Simulation summary

Task: estimate the r2SCAN+rVV10 result for a zero-bias (short-circuit) wurtzite GaN(0001) capacitor with two NbO2-terminated SrNbO3(001) contacts (8 cation planes thick, cubic perovskite SrNbO3 strained to fit the film, single domain, at the interface that the polarization points away from) (remark: not checked against measurements; an interface reacted).
Answer: distance from the film's outermost cations to the electrode's first plane 2.88 Å, buckling of the electrode's first plane 0.72 Å, Bader charge of the nearer half of the electrode 4.26 e/nm², mean Bader charge of the film's outermost N -1.56 e and greatest height of the film's N beyond its outermost cations 0.80 Å

Task: estimate the result of a collision-limit estimate on CCSD(T)//PBE0-D3(BJ) for the gas-phase reaction IrH(PF3)4 → IrH(PF3)3 + PF3 (remark: not checked against measurements).
Answer: log10 of an upper bound on the high-pressure rate constant in s⁻¹ (200 °C) 2.4

Task: estimate the r2SCAN result for an O atom (bonded to 1 In and 2 Ga; 3.69 Å from the defect) at an O vacancy holding two H (charge +2; as one H on metal and a hydroxyl; the missing O was bonded to 3 Ga; nearest metals Ga at 1.9 Å, Ga at 1.9 Å, Ga at 3.1 Å, Ga at 3.8 Å and Ga at 3.9 Å) in indium gallium oxide (amorphous, 1 In per 5 Ga) (remark: not checked against measurements; a learned potential made the glass; without the cell's charged background, about 0.2 eV higher per unit of positive charge; with the core hole its sign may differ).
Answer: initial-state O 1s binding-energy shift (relative to its element's mean in the defect-free film) -0.01 eV and initial-state O 1s binding-energy shift (relative to the same atom without the defect) 0.17 eV

Q: What does HISS give for In on Zn's site next to a vacancy of O in wurtzite ZnO (P63mc) (net spin 0 μB at charge +3 and 1 μB at charge +2, in a metastable form at charge +3) (remark: one charge is never the lowest (negative U); the pair isn't bound at some charges; such values missed their lab check)?
A: The vertical emission energy if radiative (electron capture at charge +3) is 0.89 eV and the vertical photoionization energy (hole release from charge +3) is 2.57 eV.

Q: What does r2SCAN give for an O atom (bonded to 2 Ga and 1 Zn; 2.15 Å from the defect) at an O vacancy holding two H (charge +2; as one H on metal and a hydroxyl; the missing O was bonded to 3 In and 1 Zn; nearest metals Zn at 1.9 Å, In at 2.1 Å, In at 2.2 Å, Ga at 3.7 Å and In at 3.8 Å) in In-Ga-Zn oxide (amorphous, 2:1:2 metal atomic ratio) (remark: such values missed their lab check; a learned potential made the glass)?
A: The quadrupole coupling C_Q of ¹⁷O is 3.65 MHz and the field-gradient asymmetry η is 0.55.

Q: What does r2SCAN molecular dynamics give for a recoiling Ga atom in InGaAs2 (CuAu-ordered zinc blende structure, bonded to 4 As, 144-atom cell at 0 K, kicked along [0.79 -1 -0.08], 30° from pointing at a bonded neighbour, on a line that passes 0.6 Å from the Ga atom 4.1 Å ahead) (remark: not checked against measurements; from the kinematics of one head-on collision with a free atom)?
A: The minimum Xe ion energy to give the threshold recoil (for any lasting damage) is 13.8 eV and the minimum electron energy to give the threshold recoil (for any lasting damage) is 306 keV.

Task: estimate the PBEsol result for a (111) superlattice composed of the perovskites BaTiO3 and BaZrO3 (1 and 1 cation planes in turn, stress-free, space group Fm-3m, pseudocubic axes a ≤ b ≤ c) (remark: not checked against measurements).
Answer: lattice constant a 4.072 Å, lattice constant b 4.072 Å, lattice constant c 4.072 Å, volume per formula unit 67.52 Å³ and mean bond angle at the anions that join octahedra 180.0 degrees

Q: What does RPBE//rev-vdW-DF2 give for the reaction MoO2Br2* → MoO2Br* + Br* on Si-terminated Mo3Si(110) precovered with 3.7 N(CH3)2 per nm² (1.35 nm² cell) (remark: the barrier may be too high, as the path starts above the reactants' lowest state; the layer rearranges into a higher form than its reference, and a lower one may exist; the search may have missed a lower arrangement of the layer)?
A: The energy of the transition state relative to the gas-phase reactant is 0.74 eV and the energy of the transition state less that on the clean surface, both relative to the gas is 1.80 eV.

Q: What does RPBE at r2SCAN's lattice give for C on O's site next to a vacancy of O in HfO2 (Pca21) (charge -4, at a 3-fold site of O, C1 symmetry)?
A: The mean distance from C to 3 Hf neighbours (for the defect's C) is 2.093 Å.

Q: What does r2SCAN give for PtSi (Pnma, #62) (MnP-type structure, axes b < a < c, in tension along [010], other stresses relaxed) (remark: in r2SCAN the structure is unstable, or nearly so, even before it's strained)?
A: The strain energy (at 1% tensile strain) is 0.8 meV/atom, the strain energy (at 2.5% tensile strain) is 5.0 meV/atom, the strain energy (at 5% tensile strain) is 19.7 meV/atom, the strain energy (at 7.5% tensile strain) is 43.5 meV/atom, the strain energy (at 10% tensile strain) is 75.5 meV/atom and the strain energy (at 12.5% tensile strain) is 113.7 meV/atom.

Q: What does r2SCAN+rVV10 give for the reaction I* + H* → HI(g) (recombinative desorption) at the two atoms of one dimer (Si-I and Si-H) on silicon (001)-2x1 passivated with chlorine except at the sites involved (2.36 nm² cell) (remark: the saddle may be that of another motion)?
A: The change in the cell's outward dipole (at the transition state, from the surface before the step) is 0.35 e Å, the Hirshfeld charge of the reacting I atom (at the transition state) is 0.25 e and the Hirshfeld charge of the reacting H atom (at the transition state) is 0.07 e.

Q: What does r2SCAN+rVV10 give for single Ca atom on unsupported 1H-phase WSe2 monolayer with one substitutional O at an upper-face Se site (where it lands from below) (remark: this method missed its lab check)?
A: The height above the sheet's mid-plane is -3.80 Å.

Q: What does r2SCAN-D4//ωB97X-D3(BJ) give for gaseous Ge(NH2)(dmamp) (name: amido(1-dimethylamino-2-methyl-2-propoxo)germanium) (remark: not checked against measurements; the ion is at best metastable; a dipole-bound anion wouldn't show in this basis)?
A: The adiabatic electron affinity (the anion is rearranged) is -0.20 eV.

Q: What does HSE06 give for an interstitial Al atom in 4H-SiC (4H polytype, charge +1) (remark: from a small supercell, whose images affect the defect strongly)?
A: The distance from Al to C (the nearest C) is 1.83 Å, the stretching force constant between Al and C (the nearest C) is 17.4 eV/Å², the distance from Al to C (the 2nd nearest C) is 1.87 Å, the stretching force constant between Al and C (the 2nd nearest C) is 14.2 eV/Å², the distance from Al to C (the 3rd to 4th nearest C) is 1.96 Å and the stretching force constant between Al and C (the 3rd to 4th nearest C) is 7.7 eV/Å².

Task: estimate the harmonic transition-state theory on RPBE//rev-vdW-DF2 result for the formation of 2 OH* from H2O2* on Ir(111) at a precoverage of 2.9 CH2CHCH2 nm⁻² (1.03 nm² cell) (remark: any barrier to entering the layer is left out).
Answer: log10 of the reaction probability per collision from the gas (300 °C, if the layer doesn't block it) -7.0

Task: estimate the r2SCAN+rVV10 on rescaled rev-vdW-DF2 geometries result for substitutional Nb at the Co site 2.1 Å below the Al/Co-terminated CoAl(110) surface (remark: the same calculation in rev-vdW-DF2 missed its lab check on pure metals; the slab may have a lower magnetic state; run without spin, though it may be magnetic).
Answer: substitution energy (Nb taken from solid Nb, Co returned to ferromagnetic solid Co) 1.32 eV and segregation energy (from the like site 4.1 Å deep, negative if this site is favored) -1.72 eV

Task: estimate the r2SCAN ΔSCF on r2SCAN+rVV10 geometries result for an N atom (in C8H24N4Ta; bonded to 2 C and Ta; accepting an H bond from O; one of 2 alike) of the adsorbed product of the step O-H* + Ta(NMe2)5 → O-Ta(NMe2)4* + HNMe2 on hydroxylated cubic bixbyite In2O3(111) (3.4 bridging OH/nm²) (coverage 0.56 per nm²) (remark: not checked against measurements; the product may have lower forms).
Answer: core-level N 1s binding-energy shift (relative to N bonded to 2 C and Ta in gaseous Ta(NMe2)5, a mean over 5 such atoms) -0.55 eV, initial-state part of the N 1s shift (relative to N bonded to 2 C and Ta in gaseous Ta(NMe2)5, a mean over 5 such atoms) 0.29 eV and final-state (screening) part of the N 1s shift (relative to N bonded to 2 C and Ta in gaseous Ta(NMe2)5, a mean over 5 such atoms) -0.84 eV

Q: What does RPBE on rescaled r2SCAN geometries give for OsAl (Pm-3m, #221) (remark: not checked against measurements)?
A: The bulk ballistic conductance per area at 300 K (along [110]) is 1.33 ×10¹⁵ S/m².

Q: What does rev-vdW-DF2 give for the decomposition of surface-bound CH3OH to surface-bound CH2OH and H on Mo(110) with 3.6 coadsorbed PF3 per nm² (1.12 nm² cell)?
A: The C-H distance in the transition state (breaking bond) is 1.50 Å, the magnitude of the transition state's imaginary frequency (rigid slab) is 1088 cm-1, the net Bader charge on the adsorbate in the transition state is -0.26 e and the zero-point correction to the forward barrier is -0.18 eV.

Q: What does ωB97M-V/C-PCM//B3LYP-D4 give for the aqueous cleavage of the Hf-O bond of Hf(OH)2F-OHf(OH)3 (a cluster model of HfO2) by H3PO4 (3 further explicit waters, etchant at 1 mol/L, a path on which the metal first binds the new group) (remark: this method missed its lab check; the metal has fewer neighbors than in many solids, so may react far more easily than its film; the metal may hold too few waters; ωB97M-V's barriers on metals are below measured ones; forms with a further bridge, which can be much lower, were left out)?
A: The Gibbs energy barrier at 25 °C (largest rise from the reactants or any minimum reached first) is 72.7 kJ/mol and the log10 of the Eyring rate per bond in s⁻¹ (25 °C, 1 mol/L of etchant) is 0.0.

Q: What does PBEsol on r2SCAN+rVV10 geometries give for perovskite BaZrO3 with 1 Sc for Zr and 1 F for O in 8 formula units (lowest arrangement found, stress-free, space group Pm, pseudocubic axes a ≤ b ≤ c) (remark: not checked against measurements; its symmetry isn't settled)?
A: The mean Born effective charge of Sc along a is 4.85 e, the mean Born effective charge of Sc along b is 4.85 e, the mean Born effective charge of Sc along c is 3.75 e, the mean Born effective charge of O along a is -2.93 e, the mean Born effective charge of O along b is -2.94 e and the mean Born effective charge of O along c is -2.81 e.

Task: estimate the r2SCAN with half a core hole result for an O atom (neighbours Zn at 1.92 Å (which has 4 O), Zn at 1.95 Å (4 O), In at 2.09 Å (6 O); 3.96 Å from the defect) at an O vacancy (charge 0; the missing O was bonded to 2 In and 2 Zn; nearest metals In at 1.5 Å, Zn at 1.9 Å, In at 2.6 Å, Zn at 3.0 Å and Zn at 3.0 Å) in indium zinc oxide (amorphous, 1 In per 2 Zn) (1 eV broadening, energy scale calibrated to ZnO's measured peak) (remark: such values missed their lab check; a learned potential made the glass).
Answer: onset of the O K-edge absorption (where the cross-section reaches 0.25 Mb) 530.99 eV, centroid of the O K-edge absorption (over 528 to 548 eV) 538.69 eV, peak energy of the O K-edge absorption (1st of 5 peaks) 532.8 eV, peak energy of the O K-edge absorption (2nd of 5 peaks) 534.5 eV, peak energy of the O K-edge absorption (3rd of 5 peaks) 537.2 eV and peak energy of the O K-edge absorption (4th of 5 peaks) 539.7 eV

Q: What does HSE06 on r2SCAN geometries give for a Ga atom (neighbours O at 1.81, 1.84 and 1.92 Å; H at 1.63 Å; nearest metal Zn at 2.95 Å; 1.63 Å from the defect) at an O vacancy with one H 4.1 Å away (charge +1; as H on metal; the missing O was bonded to 2 Ga and 1 Zn; the metals nearest to the vacant site are Zn at 2.0 Å, Ga at 2.5 Å, Ga at 3.3 Å, In at 3.6 Å and In at 3.7 Å) in amorphous InGaZnO4 of low density (4.75 g/cm³) (remark: such values missed their lab check; a learned potential made the glass; includes a lasting rearrangement of the glass)?
A: The quadrupole coupling C_Q of ⁷¹Ga is -20.4 MHz and the field-gradient asymmetry η is 0.80.

Q: What does B2GP-PLYP-D3(BJ)//ωB97X-D3(BJ) give for gaseous CrO2H(NMe2) (name: (dimethylamido)hydridodioxochromium) (remark: not checked against measurements; the double hybrid and the other functionals disagree; spin-contaminated)?
A: The adiabatic electron affinity is 0.78 eV and the anion vertical detachment energy is 3.71 eV.

Q: What does rev-vdW-DF2 give for CH3CH(CH3)NC(CH2)NC(CH3)CH3 adsorbate on Al/Cu-terminated η2-CuAl(001) slab (axes b < c < a) (remark: this method missed its lab check)?
A: The formation energy (against CH4(g), NH3(g) and H2(g)) is 5.89 eV.

Task: estimate the TASK result for an Al vacancy near the interface of SiO2 on the polar faces of Al0.25Ga0.75N (3.9 Å into the Al0.25Ga0.75N from interface 2, the N face, (000-1), of Al0.25Ga0.75N against SiO2, at a site bonded to 4 N) (remark: one site in one model; one charge is only metastable; the defect moves or rebonds away from this site; not converged with the cell's size; the same calculation in HSE06 missed its lab check).
Answer: transition level above valence band of Al0.25Ga0.75N (+4/+3) -0.52 eV

Task: estimate the HSE06 result for N on O's site next to interstitial Na in alpha-quartz SiO2 (P3221) (charge -1, spin 1/2, about C1 symmetry, nucleus: Si with 4 O at 1.66 to 1.76 Å, with the most spin) (remark: this charge is never the stable one; the isotropic part lacks core polarization).
Answer: isotropic ²⁹Si hyperfine coupling a -824 MHz and axial ²⁹Si hyperfine coupling b (A∥ = a + 2b) -37.5 MHz

Q: What does rev-vdW-DF2 give for Al(CH3)3 on RuAl(100), Al termination, precovered with 2.5 (EtCp) per nm² (1.61 nm² cell)?
A: The net Bader charge on the adsorbate is -0.02 e, the work function change on adsorption is 0.43 eV and the highest harmonic wavenumber of the adsorbate is 3014 cm-1.

Task: estimate the DD-PBE0 on HSE06 geometries result for a Zr–Ge defect pair (Zr(Y)–Ge(Y)) in cubic Y2O3 (charge +1, spin 1/2, on the Y site with 6 O at a mean 2.28 Å and the Y site with 6 O at a mean 2.28 Å, about C1 symmetry, nucleus: Y with 6 O at 2.22 to 2.37 Å, 3.81 Å from the atom with the most spin) (remark: this charge is never the stable one).
Answer: net spin on the atom (in its Voronoi cell) 0.008 electrons

Task: estimate the PBEsol ΔSCF on r2SCAN geometries result for an In–As defect pair (In(Ge)–As(Ge)) in Ge-I (at the measured lattice, charge 0, atom: As with 3 Ge at 2.46 Å and 1 In at 2.62 Å, part of the defect) (remark: such values missed their lab check; one k-point can split like atoms by about 0.3 eV; less sure, as charge may have moved towards the hole).
Answer: core-level As 3d binding-energy shift (relative to As on Ge's site at charge +1) -0.50 eV

Q: What does harmonic transition-state theory on r2SCAN+rVV10//rev-vdW-DF2 give for SiHF(ads) → SiF(ads) + H(ads) on Si-terminated Mo5Si3(110) (remark: the same calculation in rev-vdW-DF2 missed its lab check on barriers; the barrier may be too low, as DFT didn't follow the whole path)?
A: The log10 of the forward rate constant in s⁻¹ (200 °C) is 8.0, the log10 of the forward rate constant in s⁻¹ (300 °C) is 8.8, the log10 of the forward rate constant in s⁻¹ (400 °C) is 9.3 and the log10 of the backward rate constant in s⁻¹ (300 °C, per site at unit coverages) is 6.7.

Q: What does HSE06 give for a F–Sc defect pair (F(i)–Sc(Ga)) in wurtzite GaN (P6_3mc, #186) (in its lowest form at each charge) (remark: not checked against measurements)?
A: The change in formation energy at a hydrostatic volume change of -1.5% (charge -1, Fermi level at the valence band top) is 256 meV, the change in formation energy at a hydrostatic volume change of +1.5% (charge -1, Fermi level at the valence band top) is -249 meV, the change in formation energy at -2% biaxial strain in the (001) plane (charge -1, Fermi level at the valence band top) is 497 meV, the change in formation energy at +2% biaxial strain in the (001) plane (charge -1, Fermi level at the valence band top) is -641 meV, the change in formation energy at -1% strain under uniaxial stress along [100] in the most favourable orientation (charge -1, Fermi level at the valence band top) is 42 meV and the change in formation energy at +1% strain under uniaxial stress along [100] in the most favourable orientation (charge -1, Fermi level at the valence band top) is -126 meV.